bare Rh(111) slab, surface Rh atom (bonded to 9 Rh, and to O and C of the adsorbate; level with the adsorbate-free surface's top heavy atom; one of 2 alike) beside intact adsorbed dicobalt hexacarbonyl tert-butylacetylene, coverage 1.01 per nm² by r2SCAN+rVV10 (remark: at best metastable, as a reacted form is lower) -> smallest bonded Rh–Rh distance 2.59 Å, longest Rh-Rh bond distance 2.75 Å, d(Rh–O_ads) 2.19 Å, d(Rh–C_ads) 2.31 Å